At the r2SCAN+rVV10 level, La3YSe6 (lanthanum yttrium selenide) (Pnnm, no. 58) shows a ⟨q_Bader⟩(La) of 1.85 e, a ⟨q_Bader⟩(Y) of 1.95 e and a ⟨q_Bader⟩(Se) of -1.25 e.

At the r2SCAN+rVV10 level, C14H14Br2NbO4 (C2/c) shows a number of 2p electrons per oxygen atom in filled states of 4.3, a band center ε_2p − E_VBM of occupied O states of -4.90 eV, a number of 4p electrons per bromine atom in filled states of 5.4 and a band center ε_4p − E_VBM of occupied Br states of -2.40 eV.

At the r2SCAN+rVV10 level, Br2Cl4K2Te (I4/m, no. 87) shows an effective mass of electrons of 0.87 m0.

According to DFT (r2SCAN), HfTi4N4 (hafnium titanium nitride) (I4/m, no. 87) has a free-carrier plasma energy without interband screening of 4.16 eV, an unscreened plasma energy (minimum over polarisation directions) of 3.99 eV, a lowest plasmon energy of 12.48 eV, a −Re(ε)/Im(ε) at a wavelength of 633 nm of 0.33, an absorptance averaged over the solar spectrum in the opaque limit of 36 % and a visible light transmittance of a 10 nm film of 24 %.

At the DFT (r2SCAN) level, Ni7Sn8 (P2/m) shows a formation energy per atom of -0.2 eV/atom.

At the r2SCAN+rVV10 level, C15H12BrNO2S (P-1) shows a number of 2p electrons per nitrogen atom in filled states of 3.6, a band center ε_2p − E_VBM of occupied N states of -4.30 eV, a number of 3p electrons per sulfur atom in filled states of 3.8, a band center ε_3p − E_VBM of occupied S states of -3.73 eV, a number of 4p electrons per bromine atom in filled states of 5.0 and a band center ε_4p − E_VBM of occupied Br states of -2.83 eV.

According to DFT (r2SCAN), AuClIn2S3 (R-3m, no. 166) has a band center ε_3p − E_VBM of occupied S states of -2.97 eV, a number of 3p electrons per chlorine atom in filled states of 5.4 and a band center ε_3p − E_VBM of occupied Cl states of -3.75 eV.

At the r2SCAN+U level, Mg2Ti4O9 (P-3c1) shows a magnetic polarization J of 0.15 T.

According to hybrid DFT (HSE06), Ni3As2 (nickel arsenide) (C2/m, no. 12) has a calculated band gap of 0.0 eV.

According to r2SCAN+rVV10 shifted to the HSE06 gap, C2H4CdCl2N4 (P2_1/c, no. 14) has a static refractive index n(0) of 1.79, an ε_∞ of 3.22, a n(589 nm) of 1.82, a birefringence in the long-wavelength limit of 0.290, a birefringence at 589 nm of 0.312 and an Abbe number of 37.

According to DFT (r2SCAN), KScMo2O8 (potassium scandium molybdenum oxide) (P-3m1, no. 164) has an electron DOS effective mass of 2.6 m0, a CB effective density of states at room temperature of 1e+20 cm^-3, an E_CB2 − E_CB1 of 0.00 eV, a m_h of 3.5 m0, a valence-band density-of-states effective mass of 8.9 m0 and a hole effective density of states (Nv) at room temperature of 6.6e+20 cm^-3.

At the DFT (r2SCAN) level, CN4O3Sc8 (R-3m, no. 166) shows a bare plasma frequency ω_pl of 4.41 eV, a √⟨v_F²⟩ of 6.89 ×10⁵ m/s, a ρλ of 17.5 ×10⁻¹⁶ Ω m², a lowest free-carrier plasma energy of 4.35 eV, a highest plasma frequency ω_p in any direction of 4.44 eV and a best-axis ρλ of 17.4 ×10⁻¹⁶ Ω m².

According to r2SCAN+rVV10, C28H24CoN6O8 (P-1) has a zz component of the Co electric-field-gradient tensor in its principal axis system of -12.5 ×10²¹ V/m², a η_Q(Co) of 0.96, an absolute value of the nuclear quadrupole coupling constant of cobalt of 127 MHz and a Co NQR frequency ν_NQR (highest line) of 24.4 MHz.

According to DFT (r2SCAN), B6Ba7O18Sc (R-3, no. 148) has a shear modulus of elasticity of 27.6 GPa, a Young's modulus of 72.0 GPa, a Poisson's coefficient ν of 0.31, a crystallographic density D_x of 4.69 g cm⁻³, a B of 59.6 GPa and a universal anisotropy index (5G_V/G_R + K_V/K_R − 6) of 0.25.

According to DFT (r2SCAN), KZnP (P63/mmc) has an effective mass of electrons of 0.38 m0.

At the r2SCAN+rVV10 shifted to the HSE06 gap level, F5H8N (I4_1/a, no. 88) shows a static refractive index n(0) of 1.31, an ε_∞ of 1.72, a n(589 nm) of 1.31, a birefringence in the long-wavelength limit of 0.003, a birefringence at 589 nm of 0.003 and an Abbe number of 130.

According to DFT (r2SCAN), Mg3Hf2NbN6 (magnesium hafnium niobium nitride) (C2/m, no. 12) has an absolute value of the nuclear quadrupole coupling constant of niobium of 22.5 MHz and a Nb NQR frequency ν_NQR (highest line) of 3.73 MHz.

According to r2SCAN+U, Na2FeF6 (I4/mmm) has a valence band edge splitting ΔE_v between spin channels of 1.43 eV and an onset of opposite-spin states above the bottom of the conduction band of 1.94 eV.

According to r2SCAN+rVV10, Cl2Cs3I5Sn2 (I4/mmm, no. 139) has a ⟨q_Bader⟩(Cs) of 0.87 e, a ⟨q_Bader⟩(Sn) of 1.04 e, a ⟨q_Bader⟩(I) of -0.63 e and a ⟨q_Bader⟩(Cl) of -0.78 e.

At the r2SCAN shifted to the HSE06 gap level, Tl5NpO6 (thallium neptunium oxide) (C2/m, no. 12) shows a static refractive index n(0) of 2.44, an ε_∞ of 5.95, a n(589 nm) of 2.60, a birefringence in the long-wavelength limit of 0.075, a birefringence at 589 nm of 0.102 and a photon energy hν at the 1 per micron onset of direct absorption of 2.59 eV.

At the DFT (r2SCAN) level, Co3NiAlGe3 (R3) (remark: metallic, and in good metals electrons carry most of the heat) shows a B/G of 1.96, a longitudinal speed of sound of 6.08 km/s, a shear wave velocity of 3.35 km/s, an average sound speed v_avg of 3.73 km/s, a characteristic Debye temperature Θ of 486 K and a minimum lattice thermal conductivity κ_min of 1.4 W/(m K).

According to DFT (r2SCAN), La2Ir3Ge5 (lanthanum iridium germanide) (Ibam, no. 72) has a C44 of 78.9 GPa, a C55 of 54.8 GPa and a C66 of 76.4 GPa.

At the DFT (r2SCAN) level, Fe2PdSe4 (iron palladium selenide) (C2/m, no. 12) shows an atomic volume of 19 Å^3/atom.

At the r2SCAN+rVV10 level, BrCl3Cu (P-1, no. 2) shows a number of 3d electrons per copper atom in filled states of 9.3, a normalized first moment of the occupied Cu 3d projected density of states about E_F of -3.09 eV, a number of 4p electrons per bromine atom in filled states of 4.9, a normalized first moment of the occupied Br 4p projected density of states about E_F of -2.19 eV, a number of 3p electrons per chlorine atom in filled states of 5.4 and a normalized first moment of the occupied Cl 3p projected density of states about E_F of -2.60 eV.

At the DFT (r2SCAN) level, YBi2TaO8 (yttrium bismuth tantalum oxide) (Cmmm, no. 65) shows a free-carrier plasma energy without interband screening of 1.66 eV, an unscreened plasma energy (minimum over polarisation directions) of 0.89 eV, a lowest plasmon energy of 1.46 eV, a width of the transparent region above the plasmon frequency of 0.88 eV, an absorptance averaged over the solar spectrum in the opaque limit of 77 % and a visible light transmittance of a 10 nm film of 84 %.

At the DFT (r2SCAN) level, Ba2Pd3GaSn4 (P-4m2) shows a wavelength of the dip in reflectivity of 410 nm and a R at the reflectance dip of 37 %.

At the DFT (r2SCAN) level, the Ca-Pt-Ag-Al compound CaPtAgAl5 (Imm2, no. 44) shows a calculated band gap of 0.0 eV.

At the r2SCAN+U level, Mn3TiO8 (manganese titanium oxide) (P6_3mc, no. 186) shows a hole effective density of states (Nv) at room temperature of 2.1e+20 cm^-3, a ΔE to next VB (same spin) of 0.00 eV and an absolute VBM↑–VBM↓ separation of 0.35 eV.

According to DFT (r2SCAN), the Zr-Ti-Ga compound ZrTi2Ga (P2/m, no. 10) has a Bader volume averaged over Zr sites of 17.8 Å^3, a Bader volume averaged over Ti sites of 15.8 Å^3 and a Bader volume averaged over Ga sites of 22.7 Å^3.

According to r2SCAN shifted to the HSE06 gap+SOC, Rb4PbMg3F12 (rubidium lead magnesium fluoride) (Im-3m, no. 229) has a static refractive index n(0) of 1.52, an ε_∞ of 2.30, a n(589 nm) of 1.53, an Abbe number of 60, a photon energy hν at the 1 per micron onset of direct absorption of 6.10 eV and a calculated energy difference ΔE (absorption onset minus band gap) of 0.00 eV.

According to DFT (r2SCAN), the Nb-Cu-Zn compound NbCuZn (I4mm, no. 107) has a CIELAB lightness L* of 72, a redness (a*) of -1, a color parameter b* of -9 and a chroma C* of 9.

According to DFT (r2SCAN), Mo2O3(PO4)2 (Pnma) has a r²SCAN bandgap excluding SOC of 2.09 eV.